Simulation summary

PbZr0.25Ge0.75O3/AgSbO3 on SrTiO3(001) by a dielectric-dependent hybrid with spin–orbit coupling (remark: this method failed a lab check: barrier for electrons) -> barrier height for electrons going from PbZr₀.₂₅Ge₀.₇₅O₃ to AgSbO₃ -2.30 eV
Zn0.1875Cd0.8125Se/Hg0.25Zn0.1875Cd0.5625Se on InP(001) by HSE06 with spin–orbit coupling -> barrier height for electrons going from Zn₀.₁₈₇₅Cd₀.₈₁₂₅Se to Hg₀.₂₅Zn₀.₁₈₇₅Cd₀.₅₆₂₅Se -0.304 eV, barrier height for holes going from Zn₀.₁₈₇₅Cd₀.₈₁₂₅Se to Hg₀.₂₅Zn₀.₁₈₇₅Cd₀.₅₆₂₅Se -0.164 eV, calculated band gap E_g of Zn₀.₁₈₇₅Cd₀.₈₁₂₅Se 1.46 eV, calculated band gap E_g of Hg₀.₂₅Zn₀.₁₈₇₅Cd₀.₅₆₂₅Se 0.990 eV
AlAsSb (25% Sb)–AlGaAs (68.75% Al) heterointerface on a (001) GaAs substrate by HSE06 with spin–orbit coupling -> barrier height for electrons going from AlAs₀.₇₅Sb₀.₂₅ to Al₀.₆₈₇₅Ga₀.₃₁₂₅As 0.233 eV, barrier height for holes going from AlAs₀.₇₅Sb₀.₂₅ to Al₀.₆₈₇₅Ga₀.₃₁₂₅As 0.316 eV, calculated band gap E_g of AlAs₀.₇₅Sb₀.₂₅ 1.41 eV, calculated band gap E_g of Al₀.₆₈₇₅Ga₀.₃₁₂₅As 1.95 eV
AlGaN (18.75% Al)–AlGaN (31.25% Al) heterointerface on a (10−10) Al₀.₁₈₇₅Ga₀.₈₁₂₅N substrate by HSE06 with spin–orbit coupling -> barrier height for electrons going from Al₀.₁₈₇₅Ga₀.₈₁₂₅N to Al₀.₃₁₂₅Ga₀.₆₈₇₅N 0.120 eV, calculated band gap E_g of Al₀.₁₈₇₅Ga₀.₈₁₂₅N 3.62 eV, calculated band gap E_g of Al₀.₃₁₂₅Ga₀.₆₈₇₅N 3.82 eV